Relaxed structures from a DFT study of these cases:
- cleavage on the (111) plane of CuBe (Pm-3m)
- the (111) surface of CuBe (Pm-3m)

They can include metastable forms, forms that only their symmetry keeps from distorting, and reference structures, such as a clean host or a free molecule. Many lattices were held, and may come from another functional. Learned potentials proposed many of the starting structures, and made any amorphous part.

A slab (10 Be and 10 Cu atoms), relaxed in r2SCAN with the first 6 atoms held:
20
Lattice="3.7785 0 0 1.8893 3.2723 0 0 0 27.2" pbc="T T F"
Cu 1.89 1.091 11.649
Be 0 0 12.42
Cu 3.779 2.181 13.192
Be 1.89 1.091 13.963
Cu 0 0 14.734
Be 3.779 2.181 15.505
Be 3.779 2.181 6.494
Cu 1.89 1.091 7.117
Be 0 0 7.556
Cu 3.779 2.181 8.643
Be 1.89 1.091 9.384
Cu 0 0 10.049
Be 3.779 2.181 10.918
Cu 1.89 1.091 16.247
Be 0 0 17.089
Cu 3.779 2.181 17.802
Be 1.89 1.091 18.512
Cu 0 0 19.456
Be 3.779 2.181 20.056
Cu 1.89 1.091 20.714

A slab (20 Be and 20 Cu atoms), relaxed in r2SCAN with the first 12 atoms held:
40
Lattice="3.7785 0 0 0 6.5446 0 0 0 27.2" pbc="T T F"
Cu 1.889 1.091 11.649
Cu 0 4.363 11.649
Be 0 0 12.42
Be 1.889 3.272 12.42
Cu 0 2.182 13.192
Cu 1.889 5.454 13.192
Be 1.889 1.091 13.963
Be 0 4.363 13.963
Cu 0 0 14.734
Cu 1.889 3.272 14.734
Be 0 2.182 15.505
Be 1.889 5.454 15.505
Be 0 2.185 6.492
Be 1.889 5.457 6.492
Cu 1.889 1.094 7.116
Cu 0 4.366 7.116
Be 0 0.003 7.553
Be 1.889 3.275 7.553
Cu 0 2.184 8.639
Cu 1.889 5.457 8.639
Be 1.889 1.093 9.383
Be 0 4.365 9.383
Cu 0 0.002 10.048
Cu 1.889 3.274 10.048
Be 0 2.182 10.915
Be 1.889 5.455 10.915
Cu 1.889 1.09 16.248
Cu 0 4.362 16.248
Be 1.889 3.271 17.089
Be 0 6.543 17.089
Cu 0 2.179 17.803
Cu 1.889 5.451 17.803
Be 1.889 1.088 18.513
Be 0 4.36 18.513
Cu 1.889 3.268 19.456
Cu 0 6.541 19.456
Be 0 2.177 20.056
Be 1.889 5.45 20.056
Cu 1.889 1.086 20.717
Cu 0 4.358 20.717

A slab (20 Be and 20 Cu atoms), relaxed in r2SCAN with the first 10 atoms held:
40
Lattice="3.7785 0 0 0 6.5446 0 0 0 27.9" pbc="T T F"
Cu 0 2.181 12.42
Cu 1.889 5.454 12.42
Be 1.889 1.091 13.192
Be 0 4.363 13.192
Cu 0 0 13.963
Cu 1.889 3.272 13.963
Be 0 2.181 14.734
Be 1.889 5.454 14.734
Cu 1.889 1.091 15.505
Cu 0 4.363 15.505
Cu 1.889 1.066 6.49
Be 1.889 3.292 7.137
Be 0 6.471 7.101
Cu 0 2.151 7.728
Cu 1.889 5.47 7.837
Be 0 4.352 8.359
Be 1.889 1.095 8.656
Cu 1.889 3.307 9.323
Cu 0 6.511 9.356
Be 0 2.165 10.082
Be 1.889 5.467 10.143
Cu 0 4.359 10.823
Cu 1.889 1.092 10.894
Be 1.889 3.278 11.627
Be 0 6.538 11.646
Be 1.889 3.279 16.28
Be 0 6.538 16.299
Cu 0 2.18 17.032
Cu 1.889 5.458 17.102
Be 1.889 1.107 17.844
Be 0 4.35 17.783
Cu 1.889 3.305 18.569
Cu 0 6.51 18.603
Be 0 2.177 19.27
Be 1.889 5.464 19.567
Cu 0 4.346 20.089
Cu 1.889 1.121 20.198
Be 1.889 3.345 20.825
Be 0 6.524 20.789
Cu 0 2.206 21.436
